Within r2SCAN, WPd6Cu in P4/mmm is found to have an interband imaginary permittivity ε″ at 3 eV of 18 and an interband imaginary permittivity ε″ at 5 eV of 6.0.

Within HSE06, SrScAsH2 in No. 63 is found to have a calculated direct gap E_g^dir of 0.31 eV, a calculated E_g^SOC of 0.29 eV and a calculated minimum direct band gap with spin-orbit coupling of 0.29 eV.

Within r²SCAN+rVV10, C10H17N5O5 in No. 4 is found to have an average C Bader charge of 0.78 e, an average H Bader charge of 0.30 e, an average O Bader charge of -1.28 e and an average N Bader charge of -1.30 e.

SrNbNiAs2 in No. 119 was studied in r2SCAN, where its volume per atom equals 20.9 Å³/atom.

CoSeO3·2H2O in No. 14 was studied in r²SCAN+U shifted to the HSE06 gap, where its lowest photon energy with direct absorption coefficient α_dir ≥ 1 μm⁻¹ equals 4.87 eV, its calculated optical absorption onset relative to E_g equals 0.05 eV, its lowest photon energy with direct absorption coefficient α_dir ≥ 10 μm⁻¹ equals 5.96 eV, its direct optical absorption coefficient α at λ = 589 nm equals 0.00 per μm and its photovoltaic efficiency limit of a 0.5 μm film from direct optical transitions equals 0.0 %.

C8H7KO2S in P21/c was studied in r²SCAN+rVV10, where its calculated direct gap E_g^dir equals 3.44 eV.

Within r2SCAN, HfPt6Cu in No. 123 is found to have a heat of formation of -0.65 eV per atom.

Within r2SCAN, CeIr2Zn20 in No. 227 is found to have a volume per atom of 15.3 Å³/atom.